Task: estimate the PBEsol on r2SCAN+rVV10 geometries result for a free-standing (112) film of 8 cation layers cut from tetragonal (P42/nmc) ZrO2 (indexed on a 3.6 × 3.6 × 5.2 Å cell, with 1 HCl taken up on each face per 37 Å² cell) (remark: not checked against measurements; it may have no barrier to the lower form; only metastable).
Answer: γ_surf (mean of both faces, relative to the crystal and free HCl at 0 K) 0.55 J/m², energy with respect to the bulk monoclinic (P21/c) phase and isolated HCl at 0 K 237.9 meV per cation and ΔE per adsorbed HCl with respect to the clean film (negative when adsorption is favored) -2.396 eV

Q: What does r2SCAN on r2SCAN+rVV10 geometries give for a free-standing (010) film of 8 cation layers cut from polar orthorhombic (Pca21) HfO2 (polar axis c, with 2 × (O replaced by 2 F) on each face per 26 Å² cell) (remark: not checked against measurements)?
A: The γ_surf (mean of both faces, relative to the crystal and free HF and H2O at 0 K) is -1.19 J/m², the E − E_ref (ref.: bulk monoclinic P21/c with isolated HF and H₂O at 0 K) is -182.9 meV per cation, the bulk energy of the parent phase with respect to monoclinic P21/c bulk is 61.7 meV per cation, the reaction energy relative to the bare film per O replaced by 2 F, consuming HF and releasing H₂O (negative if favorable) is -2.686 eV and the size of the vacuum-level shift from one face to the other is 0.00 eV.

Task: estimate the LDA on r2SCAN+rVV10 geometries result for a polar o-phase (Pca21) Hf₀.₅Zr₀.₅O₂ (010) film with 8 layers of metal ions and vacuum on both sides (polar axis c, Hf and Zr in alternate planes, in-plane lattice relaxed, with areas as cut, bare) (remark: not checked against measurements).
Answer: γ_surf (mean of both faces) 2.02 J/m², ΔE_tot w.r.t. the bulk P21/c phase 462.7 meV per cation, bulk energy of the parent phase with respect to monoclinic P21/c bulk 43.3 meV per cation and size of the vacuum-level shift from one face to the other 0.00 eV